Computed values

[DFT-PBEsol] GaAl2PAs2 (space group Cm): incompressibility = 76 GPa
[PET-MAD-S 1.6 (machine-learned potential)] rubidium azide (space group P4/mmm, no. 123): incompressibility = 20 GPa; vs expt.: RbN3 (I4/mcm): bulk modulus 24 GPa
[DFT-PBEsol] NbMoCo6 (space group P-6m2, no. 187): incompressibility = 281 GPa
[DFT (LDA)] B2NP (space group P3m1, no. 156): incompressibility = 232 GPa
[PET-OMAD-S (machine-learned potential)] Pb2CdS2Se (space group P-3m1, no. 164): incompressibility = 59 GPa
[PBE+D3(BJ)] 2H-SnS2 (space group P-3m1), +0.5% biaxial strain in the (0001) plane: incompressibility = 35 GPa; vs expt.: SnS2 (berndtite, P-3m1): bulk modulus 29 GPa (single crystal, linear P-V fit to 5 GPa, static compression)
[DFT-PBEsol] SrGa4 (space group Fmmm, no. 69): incompressibility = 57 GPa
[DFT-PBEsol] AlGaP2 (space group P-4m2): incompressibility = 86 GPa
[DFT (LDA)] NaLi2As (space group Fm-3m, no. 225): incompressibility = 40 GPa
[PET-MAD-S 1.6 (machine-learned potential)] InAuCuSn (space group P3m1, no. 156): incompressibility = 80 GPa
[DFT-PBEsol] PdAuSnSb (space group P3m1, no. 156): incompressibility = 106 GPa
[PET-MAD-S 1.6 (machine-learned potential)] CsSnAs (space group P63mc): incompressibility = 23 GPa